According to DFT (PBEsol), monoclinic SnSi5N8 (Pm) (+6.75% shear deformation between [010] and [001]) has a hole conductivity effective mass (directional harmonic mean) of 1.246 mₑ, a median of the energy distribution of optical transitions of 8.767 eV, an energy relative to the unstrained structure of 13.07 meV atom⁻¹ and a shear stress component of 5.459 GPa.

At the r2SCAN meta-GGA level, Mg2AlBiO6 (R3) (-0.8% biaxial strain in the (0001) plane) (remark: doubtful) shows a hole conductivity effective mass (directional harmonic mean) of 2.238 mₑ.